Formula & Symmetry & Case & Method & Remark & Formation energy [eV] \\
\hline
ordered Ga$_{0.5}$Al$_{1.5}$O$_{3}$ & R3 & V$_{O}^{×}$ center (site 1 of 2), 40-atom supercell, referenced to the pure elements & PBE & doubtful: it includes the strain energy of another functional's geometry & 6.39 \\